First-principles data

lithium tin oxide (Li4SnO4) in P-1, no. 2 by PBEsol => formation energy -1.90 eV atom⁻¹
bismuth scandium aluminum oxide (Bi2ScAlO6) in P4/mmm, no. 123, 8 GPa by PBE => effective mass of electrons 0.17 m_0